First-principles data

At the r2SCAN level, vanadium dioxide fluoride in P1, triclinic shows an avg. Bader charge (V) of 2.37 e, an avg. Bader charge (O) of -0.84 e and an avg. Bader charge (F) of -0.68 e.
At the r2SCAN level, hafnium iron germanide (HfFeGe2) in Pbam, orthorhombic shows an electronic density of states at the Fermi level N(EF) of 0.42 per eV per atom.
According to r2SCAN+rVV10, cesium bismuth mercury chloride (CsBiHgCl6) in P312, trigonal has an atomic volume of 35 Å³/atom.
At the r2SCAN level, ordered ScSe0.5S0.5 in R3m, rhombohedral shows a CIELAB lightness of 71, a CIELAB a* (+ red, − green) of 6, a color parameter b* of 29 and a C*ab of 30.
According to r2SCAN, Ca3SbO6 in C2/m, monoclinic has a μ0M of 0.085 T and a DOS spin polarization at EF of -97 %.
According to r2SCAN, titanium chromium arsenide (TiCrAs) in P-62m, hexagonal has a Fermi-level DOS projected onto Ti 3d orbitals (per eV per Ti atom) of 0.85, a Fermi-level DOS projected onto Cr 3d orbitals (per eV per Cr atom) of 0.94, a Fermi-level DOS projected onto As 4s orbitals (per eV per As atom) of 0.028 and a Fermi-level DOS projected onto As 4p orbitals (per eV per As atom) of 0.12.
At the r2SCAN level, intermetallic ScZrPd2 in P4/mmm, tetragonal shows an atomic volume of 18 Å³/atom.
At the r2SCAN+U level, LaCr(AsO4)2 in P-3m1, trigonal shows a maximum spin moment within an atomic sphere of 2.42 μB.